DFT results

1. PdInSn [Cmmm]: PET-MAD-S 1.6 (machine-learned potential) compression modulus 69 GPa
2. Hf3SSe4Te [P3m1]: rVV10 compression modulus 34 GPa
3. Ca3Al2O6 [I4/mmm]: MACE-MPA-0 (machine-learned potential) compression modulus 139 GPa
4. RbLiZrF6 [P312]: PBEsol compression modulus 24 GPa
5. Li2CdSiSe2STe [Cm]: PET-MAD-S 1.6 (machine-learned potential) compression modulus 37 GPa
6. Ca5MgSSe5 [Cm]: PET-OMat-S+D3(BJ) (machine-learned potential) compression modulus 55 GPa
7. ZrRuAuZn [I-4m2]: MACE-MPA-0 (machine-learned potential) compression modulus 166 GPa
8. Ag4I3Cl [Pm-3m]: PET-OMAD-S (machine-learned potential) compression modulus 47 GPa
9. SrB2C2 [I4/mcm]: PET-OMAD-S (machine-learned potential) compression modulus 133 GPa
10. HfPt2 [Cmcm]: PBEsol compression modulus 211 GPa
11. InAl3As2Sb2 [R3m]: HSE06 compression modulus 60 GPa
12. CaLaZn2As2 [P-3m1]: PBEsol compression modulus 61 GPa